First-principles data

gadolinium-doped wurtzite GaN (16.7% of cation sites), (0001) film, εxx = εyy = +2%, single SQS cell (Ga₄₀Gd₈N₄₈), single ferroelectric domain by PBEsol (remark: the same calculation in r2SCAN+rVV10 missed its lab check) => effective thin-film piezoelectric coefficient d33,f (substrate-clamped, along the surface normal) 6.56 pm/V
wurtzite AlN doped with Si (6.25% of cation sites), charge-compensated by cation vacancies (2.08% of cation sites), (0001) film, εxx = εyy = +2%, single SQS cell (Al₄₄Si₃N₄₈), single ferroelectric domain by r2SCAN+rVV10 (remark: this method missed its lab check) => effective thin-film piezoelectric coefficient d33,f (substrate-clamped, along the surface normal) 6.05 pm/V
Mg-Ta co-doped wurtzite AlN with 16.7% Mg and 8.33% Ta on the cation sites, (0001) film, εxx = εyy = +1%, single SQS cell (Al₃₆Mg₈Ta₄N₄₈), single ferroelectric domain by r2SCAN (remark: the same calculation in r2SCAN+rVV10 missed its lab check) => effective thin-film piezoelectric coefficient d33,f (substrate-clamped, along the surface normal) 7.80 pm/V
Y-doped polar orthorhombic ZrO₂ (Pca2₁) with Y on 12.5% of cation sites and charge-compensating vacancies on 3.12% of O sites, ε_biax = 0%, (111) film, one Zr₂₈Y₄O₆₂ SQS, monodomain, axes: 1 long, 3 along P (P = 0 in fluorite) by r2SCAN (remark: not checked against measurements; a more distorted form of the stress-free polar phase is lower) => effective thin-film piezoelectric coefficient d33,f (substrate-clamped, along the surface normal) -0.57 pm/V
yttrium-doped wurtzite Al₀.₆₇Sc₀.₃₃N (8.33% of cation sites), (0001) film, εxx = εyy = -1%, single SQS cell (Al₂₈Sc₁₆Y₄N₄₈), single ferroelectric domain by r2SCAN (remark: the same calculation in r2SCAN+rVV10 missed its lab check) => effective thin-film piezoelectric coefficient d33,f (substrate-clamped, along the surface normal) 10.09 pm/V
yttrium-doped wurtzite AlN (16.7% of cation sites), (0001) film, εxx = εyy = +1%, single SQS cell (Al₄₀Y₈N₄₈), single ferroelectric domain by r2SCAN (remark: the same calculation in r2SCAN+rVV10 missed its lab check) => effective thin-film piezoelectric coefficient d33,f (substrate-clamped, along the surface normal) 7.02 pm/V
wurtzite AlN with Zn on 16.7% of the cation sites and Zr on 16.7% of the cation sites, (0001) film at +1% biaxial strain, one quasi-random Al32Zn8Zr8N48 cell, single domain by r2SCAN (remark: the same calculation in r2SCAN+rVV10 missed its lab check) => effective thin-film piezoelectric coefficient d33,f (substrate-clamped, along the surface normal) 9.39 pm/V
Mg-Ti co-doped wurtzite AlN with 16.7% Mg and 16.7% Ti on the cation sites, (0001) film, εxx = εyy = +1%, single SQS cell (Al₃₂Mg₈Ti₈N₄₈), single ferroelectric domain by LDA (remark: the same calculation in r2SCAN+rVV10 missed its lab check) => effective thin-film piezoelectric coefficient d33,f (substrate-clamped, along the surface normal) 12.10 pm/V
La-doped polar orthorhombic ZrO₂ (Pca2₁) with La on 6.25% of cation sites and charge-compensating vacancies on 1.56% of O sites, ε_biax = -1%, (001) film, one Zr₃₀La₂O₆₃ SQS, monodomain, axes: 1 long, 3 along P (P = 0 in fluorite) by LDA (remark: not checked against measurements) => effective thin-film piezoelectric coefficient d33,f (substrate-clamped, along the surface normal) -4.54 pm/V
AlN (wurtzite), O content 6.25% of anion sites, compensating cation vacancies 2.08% of cation sites, (0001) film at +3% biaxial strain, Al47N45O3 cell, single domain by r2SCAN+rVV10 (remark: this method missed its lab check) => effective thin-film piezoelectric coefficient d33,f (substrate-clamped, along the surface normal) 7.75 pm/V
yttrium-doped wurtzite GaN (8.33% of cation sites), (0001) film, εxx = εyy = 0%, single SQS cell (Ga₄₄Y₄N₄₈), single ferroelectric domain by r2SCAN+rVV10 (remark: this method missed its lab check) => effective thin-film piezoelectric coefficient d33,f (substrate-clamped, along the surface normal) 3.39 pm/V
magnesium-doped wurtzite ZnO (66.7% of cation sites), (0001) film, εxx = εyy = -1%, single SQS cell (Mg₃₂Zn₁₆O₄₈), single ferroelectric domain by LDA (remark: the same calculation in r2SCAN+rVV10 missed its lab check) => effective thin-film piezoelectric coefficient d33,f (substrate-clamped, along the surface normal) 7.70 pm/V
yttrium-doped wurtzite Al₀.₇₅Sc₀.₂₅N (16.7% of cation sites), (0001) film, εxx = εyy = -2%, single SQS cell (Al₂₈Sc₁₂Y₈N₄₈), single ferroelectric domain by r2SCAN (remark: the same calculation in r2SCAN+rVV10 missed its lab check) => effective thin-film piezoelectric coefficient d33,f (substrate-clamped, along the surface normal) 8.38 pm/V
gallium-doped wurtzite Al₀.₇₅Sc₀.₂₅N (8.33% of cation sites), (0001) film, εxx = εyy = -3%, single SQS cell (Al₃₂Sc₁₂Ga₄N₄₈), single ferroelectric domain by r2SCAN+rVV10 (remark: this method missed its lab check) => effective thin-film piezoelectric coefficient d33,f (substrate-clamped, along the surface normal) 3.84 pm/V
scandium-doped wurtzite GaN (33.3% of cation sites), (0001) film, εxx = εyy = -3%, single SQS cell (Ga₃₂Sc₁₆N₄₈), single ferroelectric domain by r2SCAN (remark: the same calculation in r2SCAN+rVV10 missed its lab check) => effective thin-film piezoelectric coefficient d33,f (substrate-clamped, along the surface normal) 2.36 pm/V
polar orthorhombic (Pca21) HfO2, (001) film at -3% biaxial strain, single domain, axis 1 the long one and 3 along the polarization as counted from fluorite by r2SCAN+rVV10 (remark: not checked against measurements) => effective thin-film piezoelectric coefficient d33,f (substrate-clamped, along the surface normal) -1.11 pm/V